tetragonal LaAu4GaAl8 [I4/mmm, no. 139] / r2SCAN / colour CIELAB (L*) 71 / colour CIELAB (a*) 1 / colour CIELAB (b*) -4 / colour CIELAB (C*) 4